Calculated properties

Y3Pt7Al2 (R-3m) by GGA-PBE => heat of formation -1.1 eV/atom
Li3PSe4 (Pmn21) by GGA-PBE => heat of formation -0.8 eV/atom
Ca2NiGe2 (C2/m) by r2SCAN meta-GGA => heat of formation -0.6 eV/atom
CuHgO2 (I41/a) by r2SCAN meta-GGA => heat of formation -0.5 eV/atom